Simulation summary

We ran r2SCAN on NbPt (P4/mmm) and found that its volume is 16 Å³/atom.

We ran r2SCAN on Sr2Mn4PbGe3 (Amm2) (remark: doubtful: it relaxed to a cell whose proportions differ from the given one's by over 8%) and found that its volume is 22 Å³/atom.